First-principles data

Calculations on the reaction HfCp2Cl2 → Hf(C5H5)2Cl* + Cl* (HfCp2Cl2 = dichlorobis(cyclopentadienyl)hafnium) on Cu2O(100) with a bridging OH density of 5.6 nm⁻², as a model of the native oxide on Cu (1.43 nm² cell) with r2SCAN+rVV10 (remark: not checked against measurements) yield a reaction energy from the separated reactants to the adsorbed products, with the surface annealed of -1.17 eV.
Calculations on the reaction Ru(CO)3(dmbd·H)* + H2 → Ru(CO)2(dmbd·H)(H2)* + CO on methylated amorphous SiO2 (a model of SiOCH), with 2.8 Si-CH3 and 1.4 OH per nm², carrying the product of O-H* + Ru(dmbd)(CO)3 → O-Ru(CO)3(dmbd·H)* (1.45 nm² cell) with rev-vdW-DF2//r2SCAN+rVV10 (remark: not checked against measurements; one patch of a glass that a learned potential made; the slab may have a lower form) yield an energy change of reaction from isolated reactants to adsorbed products of 0.90 eV, an overall reaction energy, separated reactants to separated products of 1.06 eV and a byproduct desorption energy, E_des of 0.16 eV.
With optB88-vdW//rev-vdW-DF2, we obtain for the reaction Ni(iPr-dad)2* → Ni(CH3CH(CH3)NCHCNCH(CH3)CH3)(iPr-dad)* + H* on Si-terminated NiSi2(111) (iPr-dad: 1,4-diisopropyl-1,4-diazabutadiene) (remark: this method puts whole depositions too far uphill) a surface reaction energy ΔE, each adsorbate in its own cell of -2.08 eV.
With optB88-vdW//rev-vdW-DF2, we obtain for the reaction Ru(cyclo[CCHCHCHCH])* → Ru* + cyclo[CCHCHCHCH]* on Ru(10-11) (remark: this method puts whole depositions too far uphill) a surface reaction energy ΔE, each adsorbate in its own cell of 0.01 eV.
Calculations on the reaction BHOC(CF3)(CHC(CF3)(O))* → BOC(CF3)(CHC(CF3)(O))* + H* on Rh(111) with RPBE//rev-vdW-DF2 (remark: not checked against measurements) yield a surface reaction energy ΔE, each adsorbate in its own cell of -0.08 eV.
With r2SCAN+rVV10//rev-vdW-DF2, we obtain for *AlH(CH3) → *Al(CH3) + *H on theta-CuAl2(001) (Al-terminated) (remark: this method puts whole depositions too far uphill) a surface reaction energy ΔE, each adsorbate in its own cell of 0.33 eV.
With rev-vdW-DF2, we obtain for cyclo[CH2CH2CH2CHCHCH]* → chd* + H* on Ir(211) (chd: 1,3-cyclohexadiene) (remark: not checked against measurements) a surface reaction energy ΔE, each adsorbate in its own cell of -0.59 eV.
With optB88-vdW//rev-vdW-DF2, we obtain for H2* dissociation to 2 H* on Mo(110) pre-covered with 10.7 F atoms/nm² (1.12 nm² cell) (remark: not checked against measurements; an adsorbed state may be short-lived; the layer has a lower arrangement that the search missed) a surface reaction energy ΔE, each adsorbate in its own cell of -0.82 eV.
Calculations on the reaction [C2F3O2]* + HfCp(NMe2)3 → NMe2* + [C2F3O2]Hf(C5H5)(NMe2)2 (HfCp(NMe2)3 = (cyclopentadienyl)tris(dimethylamido)hafnium) at a full inhibitor layer of CF3COOH (bound by CF3COOH + NH2* → C2O2F3* + NH3; 3.4 per nm²) on NH2/NH-terminated amorphous Si3N4 (4.3 NH2/nm², 4.3 NH/nm²) (1.16 nm² cell) with r2SCAN+rVV10 (remark: not checked against measurements; its edge-sharing tetrahedra may be unusually reactive; one patch of a glass that a learned potential made; the slab has a lower form) yield an energy change of reaction from isolated reactants to adsorbed products of -1.39 eV and an overall reaction energy, separated reactants to separated products of -0.86 eV.
With RPBE//rev-vdW-DF2, we obtain for the reaction Ti(NH2)I* → Ti(HI)(NH)* on N/Ti-terminated TiN(100) (remark: this method puts whole depositions too far uphill) a surface reaction energy ΔE, each adsorbate in its own cell of 2.53 eV.
Calculations on the etch step (*Si)2(*SiCl)Si• + CCl4(g) → (*Si)2(*SiCl)SiCl + CCl3(g) (the dangling bond taking Cl from CCl4) on Cl/Si(100)-(2×1) with Cl-Si-Si-Cl dimers (1.18 nm² cell) with r2SCAN+rVV10 (remark: not checked against measurements) yield an overall reaction energy (isolated reactants to isolated products) of -1.40 eV, an E(adsorbed products) − E(separated reactants) of -1.65 eV and an energy required to desorb the volatile reaction product of 0.25 eV.
Calculations on the reaction HfCl4 → HfCl3* + Cl* at a full inhibitor layer of 1,3-diisopropylimidazol-2-ylidene (bound by IiPr → C9H15N2* + ½ H2; 1.3 per nm²), less one molecule per cell, on pristine W(110) (1.48 nm² cell) with r2SCAN+rVV10 (remark: not checked against measurements) yield an energy change of reaction from isolated reactants to adsorbed products of -2.87 eV.
With rev-vdW-DF2, we obtain for the reaction CH2NH* → CH2* + NH* on Si-terminated MnP-type RhSi(011) (axes b < a < c) (remark: not checked against measurements) a surface reaction energy ΔE, each adsorbate in its own cell of 0.65 eV.
Calculations on the reaction Hf-O + H2O → Hf-OH + H-O of one molecule with one Hf-O bond in amorphous HfO2 (at one 1.92 Å bond picked for a low transition state and for a low product, with the attacked Hf bonded to 7 O, and the leaving O to 2 Hf at an angle of 113° to the bond) with r2SCAN on r2SCAN+rVV10 geometries (remark: the same calculation in r2SCAN+rVV10 missed its lab check on reaction energies; a learned potential made the glass; other bonds change too; the search is unsure in glasses with a metal; the attacked bond doesn't fully break) yield a reaction energy ΔE referenced to the isolated molecule and the bare glass, negative if favorable of -1.12 eV.
With r2SCAN+rVV10//rev-vdW-DF2, we obtain for the reaction TiCl4* + Si* → TiCl3* + SiCl* on Si/Ti-terminated C54-TiSi2(131) (axes a < b < c) (remark: this method puts whole depositions too far uphill) a surface reaction energy ΔE, each adsorbate in its own cell of -0.09 eV.
Calculations on the reaction SiH2* → Si* + H2(g) (elimination from an adsorbed fragment; the group's H leaves with one of its own H atoms) bridging the two atoms of one dimer (Ge and Ge) on otherwise H-passivated Si(001)-2×1 surface with Ge as the topmost atomic layer (2.36 nm² cell) with HSE06-D3(BJ)//r2SCAN+rVV10 (remark: not checked against measurements) yield a reaction energy to the separated products of 1.56 eV, an energy change of reaction up to the adsorbed products of 1.51 eV and an E_des (product) of 0.06 eV.
With r2SCAN+rVV10//rev-vdW-DF2, we obtain for the reaction Ir(Cp)* → Ir* + (Cp)* on Al/Ir-terminated IrAl(110) (remark: this method puts whole depositions too far uphill) a surface reaction energy ΔE, each adsorbate in its own cell of 1.15 eV.
Calculations on the elementary step CHCC* + * → CH* + C2* on tetragonal MoSi2(112) with Si termination with r2SCAN+rVV10//rev-vdW-DF2 (remark: not checked against measurements; the surface itself rearranges) yield a surface reaction energy ΔE, each adsorbate in its own cell of 0.86 eV.
With r2SCAN+rVV10//rev-vdW-DF2, we obtain for the reaction CH3CH2OH* + Cl* → CH3CH2O* + HCl* on Co(0001) (remark: not checked against measurements) a surface reaction energy ΔE, each adsorbate in its own cell of 1.01 eV.
With rev-vdW-DF2//r2SCAN+rVV10, we obtain for the reaction Mg(C5H5)2(g) → MgC5H5* + C5H5* (dissociative adsorption; MgC5H5 goes to the N atom and C5H5 to the In atom) at two bonded surface atoms (bare In and bare N) on InN(10-10) surface without adsorbates (1.61 nm² cell) (remark: not checked against measurements) a ΔE_rxn from the separated reactants to the product of -2.40 eV.